Simulation summary

HSE06-D3(BJ) run on NH₂-terminated α-cristobalite SiO₂(101) (4.9 NH₂/nm²), band of the Si-N stretch of NH2 bonded to Si (mixed with the motion of the slab's own bonds; 7 modes per cell) at the reacting site before the step N-H* + HfCl4 → N-HfCl3* + HCl, lateral cell size 1.6 nm² (remark: not checked against measurements; one of several forms of this termination) finished: absolute IR intensity A per cell (E-field perpendicular to the surface) = 230 km/mol